ilmenite CdSnO3, Sc_Cd, 1 in every 8 substituted by HSE06 hybrid DFT -> computed max. energy gap near E_F 2.746 eV, computed energy separation between the highest filled and lowest empty states 0.000 eV [lab value: undoped CdSnO3 (ilmenite, R-3): band gap = 3.07 eV]
WMoSeTe3 (P3m1), Sb_W (next to 6 Se), dopant: Sb, 12.5% by B1WC (remark: doubtful: the moment doesn't fit the electron count, so bands are partly filled on this k-mesh) -> computed max. energy gap near E_F 0.282 eV, computed energy separation between the highest filled and lowest empty states 0.000 eV, cell spin magnetic moment 0.500 Bohr magnetons, highest spin moment of any atom 0.098 Bohr magnetons
Mg2SeTe (R3m), Bi_Se, 1 in every 16 substituted by DD-r²SCANH (remark: doubtful) -> computed max. energy gap near E_F 1.957 eV
Al2SnO5 (Cmcm), vanadium atom occupying a tin lattice site, 1 in every 6 substituted by r²SCANh (remark: doubtful) -> computed max. energy gap near E_F 2.225 eV